crystal  system  method  remark  energy of the segregated solute minus that of the solute on a substitutional site in bulk Cu [eV]
Ga at the Σ5 (001) twist grain boundary in fcc Cu  substituting on the most compressed Cu site, one solute atom per 0.64 nm²  r²SCAN  this method missed its lab check  0.04